1. NbTaLiNaO6 [R3]: GGA-PBE cell volume per atom 11.7 Å^3/atom
2. SnGe2SeTe2 [P3m1]: rSCAN calculated VBM–CBM gap 0.35 eV
3. Al2PAs [R3m]: DFT-LDA electron band mass 0.32 m₀
4. YCeNa2Se4 [C2/m]: GGA-PBEsol shortest interatomic distance 2.857 Å
5. HgSb2O6 [P-31m], Si dopant on a Sb site, 1 out of 6: SevenNet-l3i5 (machine-learned potential) substitution energy -2.12 eV
6. HgZnS2 [P3m1], (11-20) surface, 3.9 Å film: HSE06@PBE conduction band minimum below the vacuum level 3.56 eV
7. Cd8SeS3Te4 [P3m1]: Stillinger-Weber (force field) B0 48 GPa
8. rock-salt ScP [Fm-3m]: vdW-DF-cx near-Fermi-level density of states (DOS, window half-width ≈ 0.2 eV) 0.129 states/eV per atom
9. tr3-calcium disilicide, (10-11) face, slab thickness = 9.7 Å: PET-OMat-S (machine-learned potential) γ_surf 0.92 J/m²
10. MoVN2 [P-3m1]: GGA-PBE near-Fermi-level density of states (DOS, window half-width ≈ 0.2 eV) 0.494 states/eV per atom, average band velocity magnitude at EF 4.757 10⁵ m/s
11. Ti4MoN5 [C2/m], C substituting for N (next to 2 Mo and 4 Ti), 1 in 15: PET-OMAD-S (machine-learned potential) substitution energy 1.05 eV
12. SnGe9Si6 [P3m1]: GGA-PBE lattice parameter a 4.019 Å, lattice parameter c 26.42 Å
13. silver, (001)-cut slab, t ≈ 10 Å, outermost Ag atoms replaced with Cu: GGA-PBE near-Fermi-level density of states (DOS, window half-width ≈ 0.2 eV) 0.285 states/eV per atom
14. ScNbN2Br2 [Pmm2], sheet, 1 layer: DFT-LDA cleavage energy 0.27 J/m²
15. Mg2SrSb2 [P-3m1], Ag dopant on a Mg site, 1 out of 12: PET-OMat-S (machine-learned potential) substitution energy 1.06 eV
16. MoLiC2 [R-3m], (11-20) face, slab thickness = 9.2 Å: DFT-LDA (remark: doubtful: it includes the strain energy of another functional's geometry) γ_surf 1.39 J/m²